DFT results

r2SCAN+U+rVV10 run on CrHgBr3 [R-3, #148] finished: average partial charge on mercury by Bader partitioning = 0.03 e, average partial charge on chromium by Bader partitioning = 1.47 e, average partial charge on bromine by Bader partitioning = -0.50 e
r²SCAN run on ScNiIrZn [Pmmm] finished: volume = 14.2 Å³/atom
r²SCAN run on ZnRu2Zr [P4/mmm, #123] finished: ε″ (interband, 3 eV) = 20, ε″ (interband, 5 eV) = 14
r²SCAN run on Pd6Sr2Ge3 [P-62m, #189] finished: ε′(633 nm) = -1.2, optical dielectric constant (imaginary part, 633 nm) = 18
r²SCAN run on SnPtRhTi [I-4m2, #119] finished: nearest-neighbour bond length d(Rh–Sn) = 2.80 angstrom, nearest-neighbour bond length d(Ti–Pt) = 2.80 angstrom, nearest-neighbour bond length d(Ti–Rh) = 2.80 angstrom
GW (G₀W₀@r2SCAN) run on UB2O6 [C2/c] finished: QP renormalization factor Z_VBM = 0.76, QP weight at the CBM = 0.72
r²SCAN run on Mg2Pd3Sb [P-3m1] finished: formation enthalpy = -0.65 eV atom⁻¹
r²SCAN run on AgY6Ge2S14 [P1, #1] finished: hole effective mass at 19° from the normal to the ab plane = 2.4 mₑ, hole mass mh at 10 degrees from [1−10] = 4.3 mₑ, effective mass of holes at 30° to the bc-plane normal = 21 mₑ